DFT results

[r²SCAN+rVV10] Ti(OiPr)4 adsorbed on amorphous Si3N4 with 4.3 NH2 and 4.3 NH per nm², coverage 0.43 per nm², intact (remark: partly dissociated, with a bond stretched by over 18%; one small patch, and a learned potential made the glass; the surface is metastable, as it has a lower form; a bond of the surface opens): sum of the net atomic Bader charges over the adsorbate = -0.13 e, adsorption-induced vacuum level shift = -0.23 eV
[PBEsol] cubic Al1 Ni1 in Pm-3m, (6 -1 1) face, unreconstructed, vicinal to Al-ended (100), lowest-energy edge termination in PBEsol at midway chemical potentials, whose least coordinated atom is Al with 7 neighbours, with 1 fewer Al atom per period than the crystal and its terraces would have (remark: not checked against measurements): surface energy γ (chemical potentials midway between the pure elements' limits) = 2.2 J m⁻²